Calculated properties

## RbKMg2BiSb [Imm2]
PBEsol0 results
remark: doubtful: it includes the strain energy of another functional's geometry
energy of mixing from RbKMg2Bi2 and RbKMg2Sb2 in the P4mm structure: 1.062 meV/atom